Calculated properties

- TiTaZrAl5 [#123]: PBEsol formation energy from the elements -0.37 eV/atom
- AuAg2In [#187]: PET-OMat-S (machine-learned potential) formation energy from the elements 0.01 eV/atom
- HfRh2In [Fm-3m]: LDA formation energy from the elements -0.79 eV/atom
- InMgBi [P4/nmm]: r2SCAN formation energy from the elements -0.14 eV/atom